Computed values

RPBE run on Sn substituting for Al at the Σ3 (111)[1-10] symmetric tilt grain boundary in CsCl-type NiAl, 1.76 solute atoms per nm² (remark: not checked against measurements) finished: segregation energy from the same sort of site in bulk NiAl (negative if bound) (most stable site) = -0.82 eV